Computed values

[r²SCAN with semicore states] a-InGaZnO4 at a low density of 5.53 g/cm³, O atom (bonded to 1 Ga and 2 Zn at 1.86 to 1.98 Å), defect-free, quenched sample 5 (remark: such values missed their lab check; a learned potential made the glass): quadrupole coupling C_Q of ¹⁷O = 4.91 MHz